First-principles data

Task: estimate the DFT-HSE06 result for GeV2Br6 (C2/m).
Answer: theoretical VBM–CBM gap 3.32 eV